Simulation summary

Q: What does r2SCAN+D3(BJ) give for a sheet of SnF4 (space group I4/mmm) (2 layers)?
A: The E$_{vac}$ − E$_{CBM}$ is 6.77 eV.

Q: What does PBEsol give for the (110) surface of theta-Al2O3 (space group C2/m) (11.4 Å film)?
A: The E$_{vac}$ − E$_{CBM}$ is 3.42 eV.
In the lab, Al2O3 (phase not stated) shows an electron affinity of 1 eV.

Q: What does RPBE give for the (010) MgO$_4$Zn$_3$ surface (space group #8) (film thickness 6.5 Å)?
A: The E$_{vac}$ − E$_{CBM}$ is 3.33 eV.

Task: estimate the PBE result for the (0001) hexagonal Gd$_2$O$_3$ surface (space group #164) (film thickness 17.9 Å).
Answer: E$_{vac}$ − E$_{CBM}$ 2.92 eV
As measured, Gd2O3 (Ia-3) has an electron affinity of 2.5 eV.

Task: estimate the PBE result for a 2D sheet of CdCl$_4$Zn.
Answer: E$_{vac}$ − E$_{CBM}$ 3.84 eV

Task: estimate the r2SCAN+D4 result for the (11$\bar{2}$0) MgS$_2$ surface (space group #166) (film thickness 21.9 Å).
Answer: E$_{vac}$ − E$_{CBM}$ 3.93 eV

Task: estimate the PBEsol result for the (11$\bar{2}$0) Al$_2$As$_3$In surface (space group #156) (film thickness 6.2 Å).
Answer: E$_{vac}$ − E$_{CBM}$ 4.92 eV

Q: What does PBEsol give for the (0001) β-N$_4$Si$_3$ surface (space group #176) (film thickness 7.3 Å)?
A: The E$_{vac}$ − E$_{CBM}$ is 3.92 eV.
In experiments on N4Si3 (amorphous), the electron affinity is 2.1 eV.

Q: What does PBE give for the (100) β-NaFeO2-type MgN$_2$Si surface (film thickness 13.2 Å)?
A: The E$_{vac}$ − E$_{CBM}$ is 2.29 eV.

Task: estimate the PBEsol result for the (11-20) surface of InGa2ScN4 (space group P3m1) (8.4 Å film).
Answer: E$_{vac}$ − E$_{CBM}$ 3.62 eV

Task: estimate the PBE+D3(BJ) result for a 2D sheet of α-OSn (2 monolayers).
Answer: E$_{vac}$ − E$_{CBM}$ 3.52 eV
In experiments on OSn (P4/nmm), the electron affinity is 3.8 eV (printed film about 4 nm thick, UPS).

Task: estimate the optB88-vdW result for the (11$\bar{2}$0) SSeSn$_2$ surface (space group #166) (film thickness 4.1 Å).
Answer: E$_{vac}$ − E$_{CBM}$ 3.64 eV